Calculated properties

CaCsP in P4/nmm, -1% biaxial strain in the (001) plane
functional: PBEsol
elastic strain energy: 0.970 meV per atom
mean in-plane stress (negative in compression): -0.469 GPa

ferroelectric orthorhombic hafnia, -1% uniaxial strain along [010]
functional: r2SCAN
elastic strain energy: 1.261 meV per atom
tension-positive uniaxial stress: -3.447 GPa